Simulation summary

monoclinic Ga3Al4BN8 (Cm, no. 8), neutral vacant Al site (site 3 of 3), 32 atoms/cell by DFT-r2SCAN (remark: doubtful: the cell, or its vacuum, may be too small for this result) → average outward displacement of the defect's nearest neighbors 0.266 Å, maximum host-atom displacement 0.623 Å
orthorhombic Na3NbS2Se2 (Fmm2, no. 42), neutral Se antisite on the Nb site, 32 atoms/cell by DFT-HSE06 → average outward displacement of the defect's nearest neighbors 0.021 Å, maximum host-atom displacement 0.244 Å
tetragonal TaFePt2 (I4/mmm, no. 139), neutral Ta antisite on the Pt site, 36 atoms/cell by DFT-r2SCAN → average outward displacement of the defect's nearest neighbors 0.021 Å, maximum host-atom displacement 0.060 Å
monoclinic CdZnS2 (Cm, no. 8), neutral vacant S site (site 2 of 4), 32 atoms/cell by DFT-r2SCAN → average outward displacement of the defect's nearest neighbors -0.287 Å, maximum host-atom displacement 0.588 Å
trigonal GdPdIn (P31m, no. 157), neutral vacant In site, 27 atoms/cell by DFT-PBEsol → average outward displacement of the defect's nearest neighbors -0.019 Å, maximum host-atom displacement 0.172 Å
CaFe2Al3 (Cmcm), neutral Al vacancy (8-fold site), 24-atom cell by DFT-PBEsol → average outward displacement of the defect's nearest neighbors -0.040 Å, maximum host-atom displacement 0.416 Å
cubic PdNiIn2 (Fm-3m, no. 225), neutral vacant Ni site, 32 atoms/cell by DFT-r2SCAN → average outward displacement of the defect's nearest neighbors -0.005 Å, maximum host-atom displacement 0.005 Å
tetragonal La2MnIr3P4 (P-4m2, no. 115), neutral vacant P site (site 1 of 3), 30 atoms/cell by DFT-r2SCAN → average outward displacement of the defect's nearest neighbors -0.051 Å, maximum host-atom displacement 0.162 Å
SnSTe (I41md), neutral S vacancy, 24-atom cell by DFT-r2SCAN → average outward displacement of the defect's nearest neighbors -0.473 Å, maximum host-atom displacement 1.522 Å
trigonal Ta5NbC6 (P-3m1, no. 164), neutral Ta antisite on the Nb site, 48 atoms/cell by DFT-r2SCAN → average outward displacement of the defect's nearest neighbors -0.016 Å, maximum host-atom displacement 0.016 Å
tetragonal PdNiCu (I4mm, no. 107), neutral Cu antisite on the Ni site, 27 atoms/cell by DFT-PBEsol → average outward displacement of the defect's nearest neighbors 0.013 Å, maximum host-atom displacement 0.054 Å
Sr2NbO4 (I4/mmm), neutral Nb vacancy, 35-atom cell by DFT-r2SCAN → average outward displacement of the defect's nearest neighbors 0.160 Å, maximum host-atom displacement 0.329 Å
monoclinic Mg2AgInS4 (Cm, no. 8), neutral vacant S site (next to 1 Ag, 2 In and 1 Mg), 32 atoms/cell by DFT-r2SCAN → average outward displacement of the defect's nearest neighbors 0.223 Å, maximum host-atom displacement 1.226 Å
monoclinic In4Al3As6Sb (Cm, no. 8), neutral vacant As site (site 3 of 6), 42 atoms/cell by DFT-r2SCAN → average outward displacement of the defect's nearest neighbors -0.356 Å, maximum host-atom displacement 0.404 Å
monoclinic La2YLuO6 (P21/c, no. 14), neutral vacant O site (site 3 of 3), 40 atoms/cell by DFT-HSE06 → average outward displacement of the defect's nearest neighbors 0.058 Å, maximum host-atom displacement 0.111 Å
tetragonal SrPdSb (I41md, no. 109), neutral vacant Sr site, 30 atoms/cell by DFT-r2SCAN → average outward displacement of the defect's nearest neighbors -0.010 Å, maximum host-atom displacement 0.077 Å